Calculated properties

r²SCAN+rVV10 predicts that Nb4Mo10P7S14 [P-6] has a bulk modulus of 74 GPa.

r2SCAN predicts that the Sc-Pt-In compound ScPt9In4 [P6_3/mmc, No. 194] has a bulk modulus of 166 GPa.

r2SCAN gives Ca2LaCd2Ge2O8(AsO4) [I41/acd] a bulk modulus of 121 GPa.

r²SCAN+U predicts that Sc7V9O24 [P1] has a bulk modulus of 196 GPa.

r2SCAN gives CaSn3F12 [P-1] a bulk modulus of 11 GPa.

r2SCAN gives ThFe5 [P6/mmm] a bulk modulus of 129 GPa.

r2SCAN gives the silver gold aluminum oxide AgAu2Al3O6 [C2/m, No. 12] a bulk modulus of 186 GPa.

PBEsol predicts that the hafnium tantalum carbide Hf4TaC5 [R-3m, No. 166] has a bulk modulus of 268 GPa.

r2SCAN predicts that the Co-Pt-Cu compound Co3PtCu2 [P-3m1, No. 164] has a bulk modulus of 199 GPa.

r2SCAN predicts that the holmium protactinium oxide HoPaO4 [I4_1/amd, No. 141] has a bulk modulus of 216 GPa.

r2SCAN predicts that NaTaB2O6 [R-3, No. 148] has a bulk modulus of 66 GPa.

r²SCAN+D4 predicts that Ge2Si5H2 [Pm, No. 6] has a bulk modulus of 22 GPa.

r2SCAN gives LaCa2PI4 [P3m1, No. 156] a bulk modulus of 13 GPa.

r²SCAN+rVV10 gives the magnesium hafnium selenide Mg2Hf3Se8 [P2_13, No. 198] a bulk modulus of 51 GPa.

r2SCAN gives the magnesium cobalt aluminum oxide MgCoAlO4 [P4_122, No. 91] a bulk modulus of 207 GPa.

r²SCAN+U+rVV10 predicts that Li2MoO4 [Fd-3m] has a bulk modulus of 77 GPa.

r²SCAN+rVV10 predicts that the cesium sodium lithium antimonide CsNaLiSb [P2_1/m, No. 11] has a bulk modulus of 14 GPa.

r2SCAN predicts that the Y-Ag-In compound Y3Ag2In [P-3m1, No. 164] has a bulk modulus of 68 GPa.

PBEsol gives RhTa3Ge2C [Fd-3m, No. 227] a bulk modulus of 238 GPa.

r2SCAN predicts that ZnNi2O5 [C2/m, No. 12] has a bulk modulus of 97 GPa.

r2SCAN gives the Ba-Rh-Ga-Bi compound BaRh8Ga6Bi2 [Immm, No. 71] a bulk modulus of 87 GPa.

r2SCAN gives CaCoZr2O6 [R-3] a bulk modulus of 152 GPa.

r²SCAN+U gives CoTi4(PO4)6 [R-3] a bulk modulus of 119 GPa.

r2SCAN gives the niobium ruthenium germanide Nb2Ru3Ge2 [R3m, No. 160] a bulk modulus of 224 GPa.